A Ga atom (bonded to 4 O; 3.21 Å from the defect) at interstitial H (charge +1; as a hydroxyl; nearest metals Zn at 2.5 Å, In at 2.7 Å, Ga at 3.2 Å, Ga at 3.4 Å and Zn at 3.5 Å) in InGaZnO4 in a low-density amorphous state at 5.24 g/cm³ was studied in HSE06 on r2SCAN geometries (remark: such values missed their lab check; a learned potential made the glass), where its ⁷¹Ga quadrupole coupling constant (C_Q) equals -12.7 MHz.